Within DFT (r2SCAN), Al (fcc) Σ=3 asymmetric tilt boundary, GB planes (552)/(112), rotation axis [1$\bar{1}$0] (remark: not checked against measurements) is found to have a work of separation relative to the crystal's relaxed free surfaces of 1.92 J m-2 and a bulk work of separation W$_{sep}$ for the same planes as the GB of 2.16 J m-2.
Within DFT (r2SCAN), the Σ29 (423)[11-2] symmetric tilt grain boundary in fcc Ag (remark: not checked against measurements) is found to have a work of separation relative to the crystal's relaxed free surfaces of 1.55 J m-2 and a bulk work of separation W$_{sep}$ for the same planes as the GB of 2.08 J m-2.